Calculated properties

* oxygen vacancy near the interface of (0001)-oriented Al0.25Ga0.75N with Al2O3, 0.8 Å into the amorphous Al2O3 from interface 1, the Ga face, (0001), of Al0.25Ga0.75N against Al2O3, at a site bonded to 2 Al + 1 Ga: TASK (remark: one site in one model; a lower structure may be missing; the same calculation in HSE06 missed its lab check) thermodynamic charge transition level ε(+2/0) referenced to the Al0.25Ga0.75N valence band maximum 1.70 eV